[r2SCAN] Ca2AgGa5 intermetallic in Cmcm: formation energy = -0.43 eV atom⁻¹
[r2SCAN] Nb4GaSb2 (niobium gallium antimonide) in I4/mcm: formation energy = -0.40 eV atom⁻¹